Calculated properties

CaF2 [Pnnm] was studied in PBEsol+D3, where its energy relative to the fluorite structure equals 114.8 meV/atom.